r2SCAN+rVV10 run on Sn2ZnBaS6 (space group C2/c), 119Sn Mössbauer spectrum finished: Sn isomer shift relative to CaSnO3 or SnO2 = 1.36 mm/s, Mössbauer quadrupole splitting of tin = -1.48 mm/s, V_zz(Sn) = 15.7 ×10²¹ V/m², Sn-site field-gradient asymmetry parameter = 0.94
r2SCAN meta-GGA run on Ce2N2Se (space group P-3m1) finished: K/G = 1.93, longitudinal sound velocity = 5.26 km/s, shear-wave speed c_s = 2.92 km/s, average sound speed v_avg = 3.25 km/s, Debye temperature = 364 K, amorphous limit of the lattice thermal conductivity = 0.88 W/m·K